Compound; System; Theory; Remark; Result
amorphous InGaZnO4; "O atom (neighbours Zn at 1.86 Å (which has 3 O), Ga at 1.87 Å (4 O), Ga at 1.91 Å (4 O); 2.46 Å from the defect) at an O vacancy (charge 0; the missing O was bonded to 2 Ga and 2 Zn; nearest metals Ga at 1.4 Å, Zn at 1.6 Å, Zn at 2.3 Å, Ga at 2.4 Å and Zn at 3.5 Å), 1 eV broadening, energy scale calibrated to ZnO's measured peak"; LAK with a full core hole on r²SCAN geometries; "such values missed their lab check; a learned potential made the glass"; "rising-edge energy at 0.25 Mb in the O K-edge absorption spectrum 532.59 eV; centroid energy of the O K-edge absorption spectrum between 528 and 548 eV 538.78 eV; 1st peak energy in O K-XANES (of 4 peaks) 533.9 eV; energy of the 2nd of 4 maxima in the oxygen K-edge X-ray absorption spectrum 535.7 eV; O K-edge absorption peak energy (3rd of 4 peaks) 539.7 eV; O K-edge XAS peak position (4th of 4 peaks) 544.1 eV"
amorphous indium gallium zinc oxide with an atomic ratio of In:Ga:Zn = 1:3:2; "O atom (of a hydroxyl; neighbours Zn at 2.00 Å (which has 4 O), Zn at 2.06 Å (4 O), In at 2.26 Å (5 O); H at 1.000 Å; 1.0 Å from the defect) at interstitial H (charge +1; as a hydroxyl; nearest metals Zn at 2.5 Å, In at 2.5 Å, Ga at 2.5 Å, Zn at 2.6 Å and In at 2.7 Å), 1 eV broadening, energy scale calibrated to ZnO's measured peak"; r²SCAN with half a core hole; "such values missed their lab check; a learned potential made the glass"; "rising-edge energy at 0.25 Mb in the O K-edge absorption spectrum 533.06 eV; centroid energy of the O K-edge absorption spectrum between 528 and 548 eV 540.44 eV; 1st peak energy in O K-XANES (of 2 peaks) 536.8 eV; energy of the 2nd of 2 maxima in the oxygen K-edge X-ray absorption spectrum 541.7 eV"
amorphous indium gallium zinc oxide with an atomic ratio of In:Ga:Zn = 1:2:1; O atom (of those within 4 Å) whose 1s level changes most at an O vacancy (charge 0); r²SCAN with half a core hole; "such values missed their lab check; a learned potential made the glass; some sites include a lasting rearrangement of the glass"; "site-averaged O K-edge XANES onset energy (16 sites, 0.25 Mb cross-section criterion, 1 eV broadening, energy scale aligned with the measured ZnO peak) 531.86 eV; onset energy E_onset of the O K absorption edge at 0.25 Mb (smallest of 16 site values, 1 eV broadening, calibrated against the measured ZnO peak) 530.49 eV; maximum O K-edge absorption onset over 16 sites (cross-section threshold 0.25 Mb, 1 eV broadening, calibrated to the measured ZnO peak) 532.95 eV; standard deviation (1σ) of the O K-edge absorption onset over 16 sites 0.66 eV; photon energy at which the O K-edge cross-section first reaches 0.25 Mb, averaged over the 4 sites bonded to 2 Ga and 1 Zn (1 eV broadening, calibrated to the measured ZnO peak) 532.27 eV; 4-site average of the K-shell photoabsorption threshold Eth of O in a coordination environment of 1 In, 1 Ga and 1 Zn (0.25 Mb crossing, 1 eV smearing, calibrated to the experimental ZnO peak position) 531.59 eV"
amorphous In-Zn oxide (In:Zn = 1:3); O atom (neighbours Zn at 2.04 Å (which has 4 O), Zn at 2.04 Å (5 O), In at 2.14 Å (6 O), In at 2.16 Å (6 O)), defect-free, quenched sample 3, 1 eV broadening, energy scale calibrated to ZnO's measured peak; LAK with a full core hole on r²SCAN geometries; "such values missed their lab check; a learned potential made the glass"; "rising-edge energy at 0.25 Mb in the O K-edge absorption spectrum 531.98 eV; centroid energy of the O K-edge absorption spectrum between 528 and 548 eV 538.35 eV; O K-edge NEXAFS peak energy (sole peak) 535.0 eV"
amorphous indium gallium oxide with an atomic In:Ga ratio of 1:1; O atom (neighbours Ga at 1.88 Å (which has 5 O), Ga at 2.02 Å (5 O), In at 2.20 Å (6 O), In at 2.23 Å (5 O)), defect-free, quenched sample 2, 1 eV broadening, energy scale calibrated to ZnO's measured peak; LAK with a full core hole on r²SCAN geometries; "such values missed their lab check; a learned potential made the glass"; "rising-edge energy at 0.25 Mb in the O K-edge absorption spectrum 532.53 eV; centroid energy of the O K-edge absorption spectrum between 528 and 548 eV 538.60 eV; 1st peak energy in O K-XANES (of 3 peaks) 534.8 eV; energy of the 2nd of 3 maxima in the oxygen K-edge X-ray absorption spectrum 537.5 eV; O K-edge absorption peak energy (3rd of 3 peaks) 539.6 eV"
amorphous indium gallium zinc oxide with an atomic ratio of In:Ga:Zn = 3:1:1; O atom (neighbours Ga at 1.99 Å (which has 5 O), In at 2.16 Å (5 O), Ga at 2.20 Å (5 O), In at 2.38 Å (6 O)), defect-free, quenched sample 2, 1 eV broadening, energy scale calibrated to ZnO's measured peak; LAK with a full core hole on r²SCAN geometries; "such values missed their lab check; a learned potential made the glass"; "rising-edge energy at 0.25 Mb in the O K-edge absorption spectrum 531.19 eV; centroid energy of the O K-edge absorption spectrum between 528 and 548 eV 538.31 eV; 1st peak energy in O K-XANES (of 3 peaks) 533.5 eV; energy of the 2nd of 3 maxima in the oxygen K-edge X-ray absorption spectrum 539.2 eV; O K-edge absorption peak energy (3rd of 3 peaks) 546.7 eV"
amorphous indium gallium zinc oxide with an atomic ratio of In:Ga:Zn = 2:1:2; O atom (neighbours Zn at 1.85 Å (which has 4 O), Zn at 1.90 Å (4 O), In at 2.11 Å (5 O)), defect-free, quenched sample 4, 1 eV broadening, energy scale calibrated to ZnO's measured peak; LAK with a full core hole on r²SCAN geometries; "such values missed their lab check; a learned potential made the glass"; "rising-edge energy at 0.25 Mb in the O K-edge absorption spectrum 531.39 eV; centroid energy of the O K-edge absorption spectrum between 528 and 548 eV 538.32 eV; 1st peak energy in O K-XANES (of 3 peaks) 534.6 eV; energy of the 2nd of 3 maxima in the oxygen K-edge X-ray absorption spectrum 541.1 eV; O K-edge absorption peak energy (3rd of 3 peaks) 546.2 eV"
amorphous indium gallium zinc oxide with an atomic ratio of In:Ga:Zn = 5:1:3; O atom (neighbours Zn at 1.96 Å (which has 4 O), In at 2.17 Å (6 O), In at 2.26 Å (6 O), In at 2.28 Å (6 O)), defect-free, quenched sample 1, 1 eV broadening, energy scale calibrated to ZnO's measured peak; LAK with a full core hole on r²SCAN geometries; "such values missed their lab check; a learned potential made the glass"; "rising-edge energy at 0.25 Mb in the O K-edge absorption spectrum 531.76 eV; centroid energy of the O K-edge absorption spectrum between 528 and 548 eV 538.12 eV; 1st peak energy in O K-XANES (of 3 peaks) 533.6 eV; energy of the 2nd of 3 maxima in the oxygen K-edge X-ray absorption spectrum 538.7 eV; O K-edge absorption peak energy (3rd of 3 peaks) 542.6 eV"
amorphous Ga2O3; O atom (neighbours Ga at 1.86 Å (which has 5 O), Ga at 1.90 Å (5 O), Ga at 1.91 Å (4 O)), defect-free, quenched sample 1, 1 eV broadening, energy scale calibrated to ZnO's measured peak; LAK with a full core hole on r²SCAN geometries; "such values missed their lab check; a learned potential made the glass"; "rising-edge energy at 0.25 Mb in the O K-edge absorption spectrum 532.87 eV; centroid energy of the O K-edge absorption spectrum between 528 and 548 eV 539.23 eV; 1st peak energy in O K-XANES (of 3 peaks) 534.4 eV; energy of the 2nd of 3 maxima in the oxygen K-edge X-ray absorption spectrum 538.1 eV; O K-edge absorption peak energy (3rd of 3 peaks) 542.7 eV"
amorphous In-Ga-Zn oxide (In:Ga:Zn = 1:3:6); O atom (neighbours Ga at 1.88 Å (which has 4 O), Zn at 2.02 Å (4 O), Zn at 2.03 Å (5 O), Zn at 2.05 Å (4 O)), defect-free, quenched sample 2, 1 eV broadening, energy scale calibrated to ZnO's measured peak; r²SCAN with a full core hole; "such values missed their lab check; a learned potential made the glass"; "rising-edge energy at 0.25 Mb in the O K-edge absorption spectrum 532.68 eV; centroid energy of the O K-edge absorption spectrum between 528 and 548 eV 538.83 eV; 1st peak energy in O K-XANES (of 3 peaks) 534.6 eV; energy of the 2nd of 3 maxima in the oxygen K-edge X-ray absorption spectrum 536.2 eV; O K-edge absorption peak energy (3rd of 3 peaks) 546.0 eV"
amorphous In-Ga-Zn oxide (In:Ga:Zn = 2:1:1); "O atom (neighbours Zn at 1.95 Å (which has 4 O), Zn at 2.01 Å (4 O), In at 2.04 Å (4 O), Zn at 2.34 Å (5 O); 3.06 Å from the defect) at an O vacancy (charge 0; the missing O was bonded to 3 In and 1 Zn; nearest metals Zn at 1.7 Å, In at 2.1 Å, In at 2.1 Å, In at 2.6 Å and In at 3.5 Å), 1 eV broadening, energy scale calibrated to ZnO's measured peak"; LAK with a full core hole on r²SCAN geometries; "such values missed their lab check; a learned potential made the glass"; "rising-edge energy at 0.25 Mb in the O K-edge absorption spectrum 531.08 eV; centroid energy of the O K-edge absorption spectrum between 528 and 548 eV 538.26 eV; 1st peak energy in O K-XANES (of 2 peaks) 534.6 eV; energy of the 2nd of 2 maxima in the oxygen K-edge X-ray absorption spectrum 540.2 eV"
amorphous In-Ga-Zn oxide (In:Ga:Zn = 1:1:2); "O atom (neighbours Ga at 1.86 Å (which has 4 O), Zn at 1.93 Å (4 O), Zn at 1.98 Å (4 O), Zn at 2.27 Å (4 O); 2.73 Å from the defect) at an O vacancy (charge 0; the missing O was bonded to 1 Ga and 2 Zn; nearest metals Ga at 1.5 Å, Zn at 1.6 Å, Zn at 1.7 Å, Zn at 3.2 Å and Ga at 3.3 Å), 1 eV broadening, energy scale calibrated to ZnO's measured peak"; r²SCAN with a full core hole; "such values missed their lab check; a learned potential made the glass"; "rising-edge energy at 0.25 Mb in the O K-edge absorption spectrum 532.63 eV; centroid energy of the O K-edge absorption spectrum between 528 and 548 eV 538.51 eV; 1st peak energy in O K-XANES (of 2 peaks) 534.7 eV; energy of the 2nd of 2 maxima in the oxygen K-edge X-ray absorption spectrum 544.5 eV"
amorphous indium gallium zinc oxide with an atomic ratio of In:Ga:Zn = 10:1:1; O atom (neighbours In at 2.19 Å (which has 6 O), In at 2.20 Å (5 O), In at 2.25 Å (6 O)), defect-free, quenched sample 4, 1 eV broadening, energy scale calibrated to ZnO's measured peak; r²SCAN with half a core hole; "such values missed their lab check; a learned potential made the glass"; "rising-edge energy at 0.25 Mb in the O K-edge absorption spectrum 530.88 eV; centroid energy of the O K-edge absorption spectrum between 528 and 548 eV 537.79 eV; 1st peak energy in O K-XANES (of 3 peaks) 533.0 eV; energy of the 2nd of 3 maxima in the oxygen K-edge X-ray absorption spectrum 535.9 eV; O K-edge absorption peak energy (3rd of 3 peaks) 539.2 eV"
amorphous In-Ga-Zn oxide (In:Ga:Zn = 5:1:6); "O atom (of a hydroxyl; neighbours Zn at 2.02 Å (which has 4 O), In at 2.13 Å (5 O), In at 2.52 Å (6 O); H at 1.014 Å; 1.01 Å from the defect) at interstitial H (charge +1; as a hydroxyl; nearest metals Zn at 2.5 Å, In at 2.5 Å, Ga at 2.6 Å, Zn at 2.7 Å and Zn at 3.0 Å), 1 eV broadening, energy scale calibrated to ZnO's measured peak"; LAK with a full core hole on r²SCAN geometries; "such values missed their lab check; a learned potential made the glass; includes a lasting rearrangement of the glass"; "rising-edge energy at 0.25 Mb in the O K-edge absorption spectrum 532.62 eV; centroid energy of the O K-edge absorption spectrum between 528 and 548 eV 539.50 eV; 1st peak energy in O K-XANES (of 2 peaks) 533.7 eV; energy of the 2nd of 2 maxima in the oxygen K-edge X-ray absorption spectrum 539.0 eV"
amorphous In-Ga-Zn oxide (In:Ga:Zn = 4:1:1); "O atom (neighbours Ga at 1.90 Å (which has 6 O), Zn at 1.96 Å (5 O), In at 2.02 Å (5 O); 3.18 Å from the defect) at an O vacancy (charge +2; the missing O was bonded to 3 In and 1 Zn; nearest metals In at 2.4 Å, In at 2.6 Å, Zn at 2.6 Å, In at 2.7 Å and In at 3.3 Å), 1 eV broadening, energy scale calibrated to ZnO's measured peak"; LAK with a full core hole on r²SCAN geometries; "such values missed their lab check; a learned potential made the glass"; "rising-edge energy at 0.25 Mb in the O K-edge absorption spectrum 531.02 eV; centroid energy of the O K-edge absorption spectrum between 528 and 548 eV 538.89 eV; 1st peak energy in O K-XANES (of 4 peaks) 534.6 eV; energy of the 2nd of 4 maxima in the oxygen K-edge X-ray absorption spectrum 537.3 eV; O K-edge absorption peak energy (3rd of 4 peaks) 539.1 eV; O K-edge XAS peak position (4th of 4 peaks) 541.0 eV"
amorphous In2O3; O atom (neighbours In at 2.06 Å (which has 6 O), In at 2.11 Å (6 O), In at 2.17 Å (5 O)), defect-free, quenched sample 3, 1 eV broadening, energy scale calibrated to ZnO's measured peak; r²SCAN with a full core hole; "such values missed their lab check; a learned potential made the glass"; "rising-edge energy at 0.25 Mb in the O K-edge absorption spectrum 531.03 eV; centroid energy of the O K-edge absorption spectrum between 528 and 548 eV 538.38 eV; 1st peak energy in O K-XANES (of 3 peaks) 533.1 eV; energy of the 2nd of 3 maxima in the oxygen K-edge X-ray absorption spectrum 537.6 eV; O K-edge absorption peak energy (3rd of 3 peaks) 540.2 eV"
amorphous In-Ga-Zn oxide (In:Ga:Zn = 3:1:2); O atom (neighbours Zn at 1.97 Å (which has 4 O), In at 2.10 Å (6 O), In at 2.16 Å (5 O), In at 2.31 Å (5 O)), defect-free, quenched sample 1, 1 eV broadening, energy scale calibrated to ZnO's measured peak; r²SCAN with half a core hole; "such values missed their lab check; a learned potential made the glass"; "rising-edge energy at 0.25 Mb in the O K-edge absorption spectrum 531.56 eV; centroid energy of the O K-edge absorption spectrum between 528 and 548 eV 538.67 eV; 1st peak energy in O K-XANES (of 2 peaks) 533.3 eV; energy of the 2nd of 2 maxima in the oxygen K-edge X-ray absorption spectrum 539.8 eV"
amorphous In-Ga oxide (In:Ga = 3:1); O atom (neighbours In at 2.11 Å (which has 6 O), In at 2.17 Å (6 O), In at 2.17 Å (6 O)), defect-free, quenched sample 4, 1 eV broadening, energy scale calibrated to ZnO's measured peak; LAK with a full core hole on r²SCAN geometries; "such values missed their lab check; a learned potential made the glass"; "rising-edge energy at 0.25 Mb in the O K-edge absorption spectrum 531.50 eV; centroid energy of the O K-edge absorption spectrum between 528 and 548 eV 538.07 eV; 1st peak energy in O K-XANES (of 2 peaks) 533.3 eV; energy of the 2nd of 2 maxima in the oxygen K-edge X-ray absorption spectrum 538.3 eV"
amorphous indium gallium zinc oxide with an atomic ratio of In:Ga:Zn = 1:1:4; O atom (neighbours Ga at 1.82 Å (which has 4 O), Zn at 1.97 Å (4 O), In at 2.08 Å (6 O)), defect-free, quenched sample 4, 1 eV broadening, energy scale calibrated to ZnO's measured peak; r²SCAN with half a core hole; "such values missed their lab check; a learned potential made the glass"; "rising-edge energy at 0.25 Mb in the O K-edge absorption spectrum 531.90 eV; centroid energy of the O K-edge absorption spectrum between 528 and 548 eV 538.86 eV; 1st peak energy in O K-XANES (of 4 peaks) 534.8 eV; energy of the 2nd of 4 maxima in the oxygen K-edge X-ray absorption spectrum 537.2 eV; O K-edge absorption peak energy (3rd of 4 peaks) 541.1 eV; O K-edge XAS peak position (4th of 4 peaks) 545.1 eV"